Computed values

Cd4SSe3 (Cm) (+3% uniaxial strain along [010]) was studied in AM05, where its strain energy E_s equals 3.444 meV per atom and its axial stress under uniaxial loading (tensile positive) equals 1.348 GPa. ordered Sn₀.₄Ge₀.₆S₀.₄Te₀.₆ (Cm, #8) (ε_[010] = -1.6%, uniaxial) was studied in GGA-PBEsol, where its strain energy E_s equals 1.448 meV per atom and its axial stress under uniaxial loading (tensile positive) equals -1.093 GPa. ordered Zr₀.₅Ti₀.₅Se₂ (I-4m2, #119) (ε_[100] = -1.5%, uniaxial) was studied in PET-MAD-S 1.6 (machine-learned potential), where its strain energy E_s equals 3.326 meV per atom and its axial stress under uniaxial loading (tensile positive) equals -2.947 GPa. In3Ga2AlN6 (Cm) (+1% uniaxial strain along [001], other dimensions held) was studied in GFN1-xTB (tight binding), where its strain energy E_s equals 0.601 meV per atom and its axial stress under uniaxial loading (tensile positive) equals 1.298 GPa. Within GGA-PBE, ordered Hf₀.₂₅Zr₀.₅Ti₀.₂₅O₂ (P-42m, #111) ((001) in-plane biaxial strain of -0.75%) is found to have a strain energy E_s of 1.680 meV per atom and a mean in-plane normal stress in the tension-positive convention of -2.951 GPa. tetrataenite (NiFe) (+2% biaxial strain parallel to (001), zero out-of-plane strain) was studied in GGA-PBEsol (remark: doubtful), where its strain energy E_s equals 10.77 meV per atom. HfTaMoSi6 (P2) (+2.4% biaxial strain in the (100) plane) was studied in GGA-PBEsol (remark: doubtful), where its strain energy E_s equals 22.43 meV per atom. Within EAM (force field), PdFe₇ (Cmmm, #65) (ε_[100] = -1%, uniaxial) is found to have a strain energy E_s of 0.438 meV per atom and an axial stress under uniaxial loading (tensile positive) of -1.157 GPa. Within GGA-PBE, Li2TaNbO6 (R-3) (+1.6% uniaxial strain along [1-100]) is found to have a strain energy E_s of 1.684 meV per atom and an axial stress under uniaxial loading (tensile positive) of 3.381 GPa. Within vdW-DF, Ti2Ta2NbCo5 (P4/mmm) (+3% biaxial strain in the (110) plane) (remark: doubtful) is found to have a strain energy E_s of 10.14 meV per atom. GaInNSb (P3m1, #156) ((0001) in-plane biaxial strain of +0.5%) was studied in PET-OMat-S (machine-learned potential), where its strain energy E_s equals 0.476 meV per atom and its mean in-plane normal stress in the tension-positive convention equals 0.646 GPa. NaOH (R3m, #160) (+1.5% shear deformation between [0001] and [11-20]) was studied in PET-OMat-S (machine-learned potential), where its strain energy E_s equals 0.166 meV per atom and its τ equals 0.338 GPa. elpasolite AlLiNa₂H₆ (ε_[110] = -2%, uniaxial) was studied in GGA-PBEsol, where its strain energy E_s equals 1.014 meV per atom and its axial stress under uniaxial loading (tensile positive) equals -1.512 GPa. Within GGA-PBE, PtS (P42/mmc) (-0.75% biaxial strain in the (001) plane) is found to have a strain energy E_s of 1.082 meV per atom and a mean in-plane normal stress in the tension-positive convention of -1.164 GPa. Within PET-OMat-S (machine-learned potential), MoHfN₂ (Imm2, #44) (ε_[100] = -1%, uniaxial) is found to have a strain energy E_s of 1.194 meV per atom and an axial stress under uniaxial loading (tensile positive) of -3.416 GPa. Within MACE-MPA-0 (machine-learned potential), VPtNi (Pmmm) (-3% biaxial strain in the (001) plane) is found to have a strain energy E_s of 35.88 meV per atom and a mean in-plane normal stress in the tension-positive convention of -14.60 GPa.